Computed values

Q: What does r2SCAN meta-GGA give for Cu2O3 (space group Fdd2)?
A: The formation energy is -0.53 eV/atom.

Q: What does r2SCAN meta-GGA give for SnSe$_2$ (stannic selenide) (space group Fd$\bar{3}$m)?
A: The density is 5.62 g/cm³, the energy above competing phases is 6 meV/atom and the cohesive energy is 3.19 eV/atom.
In the lab, SnSe2 (P-3m1) shows a cohesive energy of 3.03 eV per atom (heats of formation). In the lab, SnSe2 (trigonal, P-3m1) shows a density of 6.01 g/cm³.

Task: estimate the the RPA on formation and cohesion (on r2SCAN's orbitals) result for PdBa (space group P6$_3$/mmc).
Answer: formation energy by the RPA -0.56 eV per atom and cohesive energy by the RPA 3.24 eV per atom

Q: What does r2SCAN meta-GGA give for La$_6$Sr$_{21}$O$_{26}$ (space group Imm2)?
A: The formation energy is -2.88 eV/atom.

Task: estimate the r2SCAN meta-GGA result for ScY$_7$O$_{12}$(11$\bar{2}$3) (space group R$\bar{3}$).
Answer: surface energy 1.44 J/m2

Task: estimate the r2SCAN meta-GGA result for the (2-1-12) surface of Mo2AlSi3 (space group P3112).
Answer: surface energy 2.18 J/m2

Q: What does a learned potential, Reuss's bound at 300 K, on a structure that the potential relaxed and DFT didn't give for Ta3Ir2Si3 (space group Cmcm)?
A: The Reuss bulk modulus at 300 K by a learned potential is 240.0 GPa.

Task: estimate the the bands' velocities (r2SCAN, with PBEsol's spin-orbit correction) result for ZrHf$_3$N$_4$ (space group P6$_3$/mmc).
Answer: plasma energy in r2SCAN, with any correction for spin-orbit coupling 3.94 eV

Task: estimate the PBEsol, with the gap widened to HSE06's result for BaSrAuSb (space group P4/nmm) (carriers: holes).
Answer: electronic permittivity with the gap widened to HSE06's 15.8 and static permittivity with the gap widened to HSE06's 28.0

Q: What does r2SCAN with the gap of HSE06, with independent particles give for Ti$_3$MgLa$_2$Ba$_2$O$_{12}$ (space group R$\bar{3}$m)?
A: The film's extinction coefficient k at 532 nm is 0.00 and the film's refractive index n at 532 nm is 2.29.

Q: What does r2SCAN meta-GGA give for Zr$_4$LiN$_5$ (space group I4/m)?
A: The least plasma energy over polarisations is 4.34 eV, the ratio of the second-greatest to the greatest of the three principal plasma energies is 0.71, the share of sunlight that a flat surface absorbs is 48 %, the transmittance of daylight through a film 10 nm thick is 76 %, the plasmonic quality −ε1/ε2 at 633 nm is 0.73 and the reflectance at 633 nm is 52 %.

Task: estimate the r2SCAN+rVV10 result for CdZnInOF₅ (space group Cmm2).
Answer: formation energy -2.42 eV/atom

Q: What does r2SCAN meta-GGA give for MgLiAs (space group F$\bar{4}$3m)?
A: The magnetic moment is 0.00 μB/atom.

Task: estimate the optB86b-vdW result for IrBa$_2$Na (space group Cmcm).
Answer: density 5.85 g/cm³ and states at Fermi level 0.456 per eV per atom

Q: What does r2SCAN meta-GGA give for Al$_4$PtCo$_3$(100) (space group P4/mmm)?
A: The work function is 4.51 eV.

Q: What does Boltzmann equation in r2SCAN give for MgGa2GeN4 (space group Pc)?
A: The share of the lattice thermal conductivity that is tunnelling between modes at 300 K by the Boltzmann equation in r2SCAN is 0.18 %, the ratio of the best direction's lattice thermal conductivity to the worst's at 300 K by the Boltzmann equation in r2SCAN is 1.24, the lattice thermal conductivity in r2SCAN at 300 K in the worst direction is 78.9 W/(m K), the mean width of the phonons, as a share of their frequency, at 300 K by the Boltzmann equation in r2SCAN is 0.41 % and the mean lattice thermal conductivity at 300 K by the Boltzmann equation in r2SCAN is 87.73 W/(m K).